With hybrid DFT (HSE06), we obtain for NaVMo2Se6 (sodium vanadium molybdenum selenide) (P63/mcm) a calculated band gap E_g of 1.41 eV.

Calculations on ordered Ga0.25Al0.75As (P63mc) with r2SCAN+rVV10 yield a magnetization M of 0.00 Bohr magnetons per atom.

With r2SCAN+rVV10, we obtain for a (001)-oriented Sb3AsO6 surface (Pc) (remark: may be polar) a surface energy γ of 0.30 J/m^2.

With DFT (r2SCAN), we obtain for TiYO3F (C2/m) a D_calc of 4.16 g/cm³, a decomposition energy (negative if stable) of 38 meV/atom and a cohesive energy of 6.78 eV per atom.